First-principles data

With ωB97X-D3(BJ), we obtain for gaseous InCl2(OSiH3)⁺ (doublet, cation of: dichloro(siloxo)indium) (remark: the ion is at best metastable) a distance from the In centre to the nearest ligand Cl atom of 2.223 Å, a maximum centre-to-ligand In–Cl distance of 2.424 Å, an In–O interatomic distance of 1.958 Å, a Cl–In–Cl valence angle of 123 °, a minimum Cl-In-O angle of 94 ° and a widest Cl–In–O angle of 142 °. Calculations on the 6-cation-layer unsupported (112) slab of anatase TiO2 (space group I41/amd) (with 1 adsorbed H2O per face in a 29 Å² surface unit cell) with HSE06 on r2SCAN+rVV10 geometries (remark: not checked against measurements; sensitive to the arrangement of H; the k-mesh can miss a band edge) yield an ionisation energy (mean of both faces) of 8.07 eV, a χ (mean of both faces) of 4.24 eV and a calculated energy gap (counting any surface states) of 3.8 eV. Calculations on Lu5Si3C (P6_3/mcm, #193) (r2SCAN-relaxed structure) with LAK + Boltzmann transport with a constant mean free path (remark: not checked against measurements) yield a three-axis average of the transverse orbital MR at a field-mean free path product of 100 T nm of 2.5 %, a three-axis average of the transverse orbital MR at a field-mean free path product of 1000 T nm of 50 %, an orbital magnetoresistance with field parallel to current (average of three axes, B times mean free path = 100 T nm) of 1.3 % and an orbital magnetoresistance with field parallel to current (average of three axes, B times mean free path = 1000 T nm) of 20 %. With B2GP-PLYP-D3(BJ)//ωB97X-D3(BJ), we obtain for gaseous ZrF(OH) (name: fluoro(hydroxo)zirconium) (remark: not checked against measurements; a ground state's spin is unsure; not a one-electron transition, so may not be a spectrum's first strong band) a first vertical ionization energy of 6.87 eV. With transition-state theory on r2SCAN+rVV10, we obtain for the reaction HfI4 → HfI3* + I* at a full inhibitor layer of acetic acid (bound by AcOH → C2H3O2* + ½ H2; 7.4 per nm²) on clean W(110) surface (1.48 nm² periodic slab, gas held at 10 Pa) (remark: not checked against measurements; from a constrained structure, not a true saddle; the final products' energy is unknown; with estimated vibrations) a log10 of the net rate per site in s⁻¹ at 150 °C, for this reaction in the absence of competing ones of -45.3, a log10 of the net rate per site in s⁻¹ at 250 °C, for this reaction in the absence of competing ones of -37.0 and a log10 of the net rate per site in s⁻¹ at 350 °C, for this reaction in the absence of competing ones of -31.4. With transition-state theory on ωB97M-V//r2SCAN+rVV10, we obtain for the reaction O-H* + HfCp2Me2 → O-Hf(C5H5)Me2* + CpH (HfCp2Me2 = bis(cyclopentadienyl)dimethylhafnium) on non-crystalline SiO2 with 4.1 surface OH groups per square nanometer (1.45 nm² periodic slab, gas held at 10 Pa) (remark: r2SCAN+rVV10 missed its lab check on sticking probabilities; one patch of a glass that a learned potential made; the saddle may be that of another motion; the slab has a lower form; with estimated vibrations) a log10 of the net rate per site in s⁻¹ at 150 °C, for this reaction in the absence of competing ones of -8.3, a log10 of the net rate per site in s⁻¹ at 250 °C, for this reaction in the absence of competing ones of -6.8, a log10 of the net rate per site in s⁻¹ at 350 °C, for this reaction in the absence of competing ones of -6.0 and a log10 of the net rate per site in s⁻¹ at 450 °C, for this reaction in the absence of competing ones of -5.4. Calculations on an O atom (bonded to 4 In; 2.68 Å from the defect) at an O vacancy holding two H (charge 0; as two H on metals; the missing O was bonded to 4 In; nearest metals In at 2.0 Å, In at 2.2 Å, In at 2.3 Å, In at 2.6 Å and In at 3.7 Å) in amorphous In2O3 with HSE06 on r2SCAN geometries (remark: such values missed their lab check; a learned potential made the glass) yield a ¹⁷O quadrupole coupling constant (C_Q) of 3.45 MHz. Calculations on H atom transfer from adsorbed CH2N to the Si-terminated CoSi2(111) surface, leaving HCN* with harmonic transition-state theory on r2SCAN+rVV10//rev-vdW-DF2 (remark: the same calculation in rev-vdW-DF2 missed its lab check on barriers) yield a log10 k_fwd (s⁻¹) at 200 °C of 2.9, a log10 k_fwd (s⁻¹) at 300 °C of 4.6, a log10 k_fwd (s⁻¹) at 400 °C of 5.8 and a base-10 logarithm of the per-site reverse rate constant in s⁻¹ at 300 °C and unit coverages of 4.3. With PBEsol ΔSCF on r2SCAN+rVV10 geometries, we obtain for a Ti atom (bonded to 4 O) of gaseous tetramethoxotitanium (Ti(OMe)4) (single molecule in vacuum) (remark: less sure for a transition metal in a compound) a ΔE_B(Ti 2p3/2) relative to Ti bound to 4 Cl in TiCl4(g) of -2.24 eV. Calculations on the perfect 60° dislocation in Ge (Fd-3m) (Burgers vector 1/2⟨110⟩, line along ⟨110⟩, glide plane (111), core structure: shuffle set, reconstructed, split or spread over 6 Å, dipole array with cores 18 Å apart) with DFT-r2SCAN (remark: not checked against measurements; the cell has little or no gap, so it may not be converged) yield a smallest Ge-Ge bond distance in the core region of 2.38 Å and a maximum Ge–Ge bond length at the dislocation core of 2.82 Å. With PBE0-D3(BJ), we obtain for the gas-phase reaction BiF → Bi + F (remark: not checked against measurements; spin-orbit coupling is treated only roughly) a bond strength as the dissociation enthalpy at T = 298 K of 372.2 kJ mol⁻¹ and a reaction entropy ΔS_r (298 K, 1 bar) of 102 J/(mol K). With r2SCAN+rVV10, we obtain for an antipolar Pbca HfO2 (010) slab in vacuum (6 cation layers) (lattice allowed to relax in the film plane, areas evaluated as cut, nothing adsorbed, axes of the 10.0 × 5.2 × 5.0 Å cell) (remark: not checked against measurements; the k-mesh can miss a band edge) an ionisation energy (mean of both faces) of 8.28 eV, a χ (mean of both faces) of 4.30 eV and a calculated energy gap (counting any surface states) of 4.0 eV.